{"compound": "bare Mo(110) surface", "system": "reaction GaMe3 → C3H8Ga* + H* (by C-H scission; GaMe3 = trimethylgallium) at a full inhibitor layer of butanethiol (bound by BuSH → C4H9S* + ½ H2; 5.9 per nm²), less one molecule per cell,, surface cell area 1.54 nm², p = 10 Pa", "method": "transition-state theory on rev-vdW-DF2//r2SCAN+rVV10", "remark": "not checked against measurements; from a constrained structure, not a true saddle; other bonds change too; the top may be a constrained point on the way into the layer; with estimated vibrations", "log10 k_r (reverse reaction, k_r in s⁻¹) at 250 °C": -0.8}
{"compound": "bare W(110) surface", "system": "reaction SiH2I2 → SiH2I* + I* at a full inhibitor layer of butanethiol (bound by BuSH → C4H9* + S* + ½ H2; 2.7 per nm²), surface cell area 1.48 nm², p = 10 Pa", "method": "transition-state theory on r2SCAN+rVV10", "remark": "not checked against measurements; from a constrained structure, not a true saddle; other bonds change too; the inhibitors move aside, over an unknown barrier; the top may be a constrained point on the way into the layer; with estimated vibrations", "log10 k_r (reverse reaction, k_r in s⁻¹) at 400 °C": -15.5}
{"compound": "amorphous HfO2 surface with an OH density of 6.7 nm⁻²", "system": "reaction O-H* + Hf(NMe2)4 → O-Hf(NMe2)3* + HNMe2 (Hf(NMe2)4 = tetrakis(dimethylamido)hafnium) at a full inhibitor layer of methanesulfonic acid (bound by MeSO3H + OH* → CH3SO3* + H2O; 4.2 per nm²), surface cell area 1.19 nm², p = 10 Pa", "method": "transition-state theory on HSE06-D3(BJ)//r2SCAN+rVV10", "remark": "not checked against measurements; a surface atom is drawn up, over an unknown barrier; from a constrained structure, not a true saddle; one patch of a glass that a learned potential made; other bonds change too; the top may be a constrained point on the way into the layer; with estimated vibrations", "log10 k_r (reverse reaction, k_r in s⁻¹) at 250 °C": -2.7}
{"compound": "bare Ru(0001)", "system": "reaction Hf(NO3)4 → HfN4O12* (with its ring open) at a full inhibitor layer of butanethiol (bound by BuSH → C4H9S* + ½ H2; 5.7 per nm²), 1.57 nm² cell, gas at 10 Pa", "method": "transition-state theory on rev-vdW-DF2//r2SCAN+rVV10", "remark": "not checked against measurements; a product has no bond to the surface, and might desorb; an unconfirmed saddle; the inhibitors move aside, over an unknown barrier; with estimated vibrations", "log10 k_r (reverse reaction, k_r in s⁻¹) at 250 °C": -15.5}
{"compound": "clean TiN (100) facet", "system": "reaction Ru(EtCp)(dmpd) → Ru(dmpd)* + EtCp* (Ru(EtCp)(dmpd) = (2,4-dimethylpentadienyl)(ethylcyclopentadienyl)ruthenium) at a full inhibitor layer of trimethoxy(propyl)silane (bound by Si(nPr)(OMe)3 → SiC5H13O2* + CH3O*; 1.7 per nm²), surface cell area 1.78 nm², p = 10 Pa", "method": "transition-state theory on rev-vdW-DF2//r2SCAN+rVV10", "remark": "not checked against measurements; a product has no bond to the surface, and might desorb; a spectator ligand has slipped on or left its metal; from a constrained structure, not a true saddle; with estimated vibrations", "log10 k_r (reverse reaction, k_r in s⁻¹) at 250 °C": -1.4}
{"compound": "methylated a-SiO2 slab modeling SiOCH, bearing 2.8 Si-CH3 groups and 1.4 OH groups per nm²", "system": "reaction O-H* + Ru(acac)3 → O-Ru(acac)2* + Hacac (Ru(acac)3 = tris(acetylacetonato)ruthenium) at a full inhibitor layer of bis(dimethylamino)dimethylsilane (bound by SiMe2(NMe2)2 + H* → SiC4H12N* + C2H7N; 0.7 per nm²), surface cell area 1.45 nm², p = 10 Pa", "method": "transition-state theory on r2SCAN+rVV10", "remark": "not checked against measurements; one patch of a glass that a learned potential made; the slab may have a lower form; with estimated vibrations", "log10 k_r (reverse reaction, k_r in s⁻¹) at 250 °C": 8.7, "log10 of the reactive sticking probability at 250 °C": -23.9}
{"compound": "amorphous Al2O3 with 7.2 OH per nm²", "system": "reaction OH* + BuCCH → C6H9* + H2O (BuCCH = 1-hexyne), 1.11 nm² cell, gas at 10 Pa", "method": "transition-state theory on rev-vdW-DF2//r2SCAN+rVV10", "remark": "this method missed its lab check on sticking probabilities; one patch of a glass that a learned potential made; the slab has a lower form", "log10 k_r (reverse reaction, k_r in s⁻¹) at 250 °C": 12.7, "log10 of the reactive sticking probability at 250 °C": -15.8}
{"compound": "a-Si3N4 slab terminated by NH2 (4.3 nm⁻²) and NH (4.3 nm⁻²)", "system": "reaction Ru(PhEt)(Et-chd) → Ru(PhEt)* + Et-chd (Ru(PhEt)(Et-chd) = (1-ethyl-1,4-cyclohexadiene)(ethylbenzene)ruthenium), surface cell area 1.16 nm², p = 10 Pa", "method": "transition-state theory on optB88-vdW//r2SCAN+rVV10", "remark": "r2SCAN+rVV10 missed its lab check on sticking probabilities; a lower path may exist; an approximate top, which may be no true saddle; its edge-sharing tetrahedra may be unusually reactive; one patch of a glass that a learned potential made; the slab has a lower form", "log10 k_r (reverse reaction, k_r in s⁻¹) at 250 °C": 11.5, "log10 of the reactive sticking probability at 250 °C": -14.5}